DFT results

1. rearranged form of bare monoclinic HfO2(001), then modified (O replaced by 2 F: 11.4 per nm²), recoil ejection of HfF from the surface, kick along the outward normal to the group HfF as a whole with ligands that it shared with its neighbours, which has 3 Hf-O, 3 Hf-F and 1 F-Hf bonds to the surface and whose Hf lies 1.41 Å below the highest atom, 1.06 nm² cell at 0 K, one trajectory after a recoil of 22.13 eV, the departing fragment being the kicked atoms with any ligands that hung on them, less any that have broken away: r²SCAN molecular dynamics (remark: may be off, as the trajectory didn't conserve energy well) restoring (binding) force on the ejecting fragment at 117.57 fs 1.50 eV/Å, restoring (binding) force on the ejecting fragment at 142.71 fs -0.41 eV/Å, restoring (binding) force on the ejecting fragment at 169.12 fs 4.41 eV/Å, restoring (binding) force on the ejecting fragment at 202.34 fs 2.59 eV/Å, restoring (binding) force on the ejecting fragment at 242 fs -2.34 eV/Å, restoring (binding) force on the ejecting fragment at 278.97 fs -0.61 eV/Å
2. monolayer of MoS2, then modified (S replaced by F: 8.6 per nm²), recoil ejection of MoF from the surface, kick along the outward normal to the group MoF as a whole with ligands that it shared with its neighbours, which has 3 Mo-S, 2 Mo-F and 2 F-Mo bonds to the surface and whose Mo lies 1.90 Å below the highest atom, 1.40 nm² cell at 0 K, one trajectory after a recoil of 10.65 eV, the departing fragment being the kicked atoms with any ligands that hung on them, less any that have broken away: r²SCAN molecular dynamics restoring (binding) force on the ejecting fragment at 14.28 fs 8.59 eV/Å, restoring (binding) force on the ejecting fragment at 31.21 fs 2.21 eV/Å, restoring (binding) force on the ejecting fragment at 50.66 fs 0.30 eV/Å, restoring (binding) force on the ejecting fragment at 69.76 fs 0.61 eV/Å, restoring (binding) force on the ejecting fragment at 89.37 fs 1.33 eV/Å, restoring (binding) force on the ejecting fragment at 112.15 fs 1.41 eV/Å
3. H/Si(100)-(2×1) (1 H per dimer atom, then H → I at 1.7 nm⁻²), recoil ejection of SiI from the surface, kick along the outward normal to the group SiI as a whole, which has 3 Si-Si bonds to the surface and whose Si lies 2.28 Å below the highest atom, 1.18 nm² cell at 0 K, one trajectory after a recoil of 31.24 eV, the departing fragment being the kicked atoms with any ligands that hung on them, less any that have broken away: r²SCAN molecular dynamics restoring (binding) force on the ejecting fragment at 8.52 fs 3.33 eV/Å, restoring (binding) force on the ejecting fragment at 17.23 fs 4.50 eV/Å, restoring (binding) force on the ejecting fragment at 26.05 fs 3.39 eV/Å, restoring (binding) force on the ejecting fragment at 34.98 fs 2.35 eV/Å, restoring (binding) force on the ejecting fragment at 44.05 fs 1.90 eV/Å, restoring (binding) force on the ejecting fragment at 53.26 fs 1.74 eV/Å